First-principles data

I6 Rb1 Ta1 (C2/m); PET-OMat-S+D3(BJ) (machine-learned potential); atomic volume: 41.4 A^3/atom
Br1 F2 Na1 (R-3m), -3.6% equibiaxial strain in (0001), other strain components zero; rSCAN; E(ε) − E(0): 11.15 meV atom⁻¹; average in-plane stress (tensile positive): -2.656 GPa